First-principles data

crystal  space group  system  theory  remark  E_form [eV]
CrPd14Ag  P4/mmm, #123  neutral vacant Pd site (site 1 of 5), 32-atom cell, chemical potentials of the pure elements  GGA-PBEsol  -  1.4
ZrPt5Zn4  P4/mmm  neutral Zn vacancy (site 1 of 2), 40-atom cell, from the pure elements  GGA-PBEsol  -  1.7
Ca3AuIn3Ge2  P31m, #157  neutral Au antisite on the In site, 27-atom cell, chemical potentials of the pure elements  SevenNet-l3i5 (machine-learned potential)  -  -0.5
Nb3CN2  P-6m2  neutral Nb vacancy (site 3 of 3), 48-atom cell, from the pure elements  TM  doubtful: it includes the strain energy of another functional's geometry  4.5
NbMnRuIr  F-43m, #216  neutral Ir antisite on the Ru site, 32-atom cell, chemical potentials of the pure elements  MACE-MPA-0 (machine-learned potential)  -  -0.2
Ge6SSe4Te  P1, #1  neutral native Te interstitial, 24-atom cell, chemical potentials of the pure elements  HSE  doubtful: it includes the strain energy of another functional's geometry  2.9
SnZrCl6  R-3, #148  neutral vacant Zr site, 32-atom cell, chemical potentials of the pure elements  LDA  doubtful: it includes the strain energy of another functional's geometry  8.8
VMnFeCo  F-43m  neutral Fe vacancy, 32-atom cell, from the pure elements  r²SCAN  doubtful  3.1
Ta3Mo  Fm-3m, #225  neutral vacant Ta site (next to 8 Ta), 32-atom host supercell, Ta-rich regime  TPSS  doubtful: it includes the strain energy of another functional's geometry  3.0
CaLa3Se4  Pm-3m, #221  neutral Xe at an interstitial site, 32-atom cell, chemical potentials of the pure elements  r2SCAN+D3(BJ)-ATM  doubtful: it includes the strain energy of another functional's geometry  6.3
NbCo4Ni  F-43m  neutral Nb-on-Ni antisite, 24-atom cell, from the pure elements  r2SCAN+rVV10  -  -0.5
KLiMgO2  C2/m, #12  neutral Li antisite on the K site, 30-atom cell, chemical potentials of the pure elements  GGA-PBEsol  -  -0.1
Sr2ScIr4Ge3  P-4m2, #115  neutral Sc antisite on the Ir site (site 1 of 3), 30-atom cell, chemical potentials of the pure elements  r²SCAN  -  0.5
ZrTi2SnS8  P2/m, #10  neutral native Sn interstitial, 24-atom cell, chemical potentials of the pure elements  HSE06+D3(BJ)  doubtful: it includes the strain energy of another functional's geometry  0.4
ordered CdS0.125Se0.125Te0.75  Cm, #8  neutral Cd antisite on the Te site (site 6 of 6), 32-atom cell, chemical potentials of the pure elements  LDA  doubtful: it includes the strain energy of another functional's geometry  2.8
Ta8Nb5  P-1, #2  neutral Ta antisite on the Nb site (site 3 of 3), 26-atom host supercell, Ta-rich regime  GGA-PBEsol  -  0.0
SrAl2As2  R-3m, #166  neutral vacant Al site, 35-atom cell, chemical potentials of the pure elements  PET-MAD-S 1.6 (machine-learned potential)  -  2.2
Ga8Te4SeS3  Pm  neutral H interstitial, 32-atom cell, from the pure elements  rVV10  -  1.0
ordered Ba0.5Sr0.5TlI3  R3, #146  neutral Sr antisite on the Tl site (site 2 of 2), 30-atom cell, chemical potentials of the pure elements  PET-OMat-S (machine-learned potential)  -  -1.7
potassium tribromide  R-3m, #166  neutral vacant K site, 32-atom host supercell, Br-rich regime  HSE  doubtful: it includes the strain energy of another functional's geometry  1.1
V2Co2Zn  P4/mbm, #127  neutral vacant Co site, 30-atom cell, chemical potentials of the pure elements  PET-OMat-S (machine-learned potential)  -  1.3
ordered In0.125Ga0.875P0.625As0.375  Cm, #8  neutral In antisite on the As site (site 2 of 3), 32-atom cell, chemical potentials of the pure elements  r2SCAN+D3(BJ)-ATM  doubtful  2.5
In4Ga2P3Sb3  P1  neutral In vacancy (site 1 of 4), 36-atom cell, from the pure elements  PET-OMat-S (machine-learned potential)  -  2.0
rhombohedral Y2Fe17N3  -  neutral vacant Fe site (site 3 of 4), 44-atom cell, chemical potentials of the pure elements  r²SCAN  -  2.6
MoNbAs3  C2/m  neutral As vacancy (next to 3 Mo and 1 Nb), 30-atom cell, from the pure elements  MACE-MPA-0 (machine-learned potential)  -  2.7
La5YIn6  C2/m, #12  neutral vacant La site (site 1 of 3), 24-atom cell, chemical potentials of the pure elements  HSE  doubtful: it includes the strain energy of another functional's geometry  2.0
Cs2KRhF6  Fm-3m  neutral Cs vacancy, 40-atom cell, from the pure elements  vdW-DF2  doubtful: it includes the strain energy of another functional's geometry  4.8
ordered Sn0.5GeSi1.5N4  R-3m, #166  neutral Ge antisite on the Si site, 28-atom cell, chemical potentials of the pure elements  r²SCAN  -  2.6
MgYPd2  P4/mmm, #123  neutral vacant Mg site, 32-atom cell, chemical potentials of the pure elements  AM05  doubtful: it includes the strain energy of another functional's geometry  2.2
FeIrGa  P-62m, #189  neutral Ir antisite on the Ga site, 27-atom cell, chemical potentials of the pure elements  HSE  doubtful: it includes the strain energy of another functional's geometry  1.1
MnCo2Ga4  P4/mmm, #123  neutral B at an interstitial site, 28-atom cell, chemical potentials of the pure elements  SevenNet-l3i5 (machine-learned potential)  -  1.1
RhGaSb  F-43m, #216  neutral Ga antisite on the Sb site, 24-atom cell, chemical potentials of the pure elements  r²SCAN  -  0.2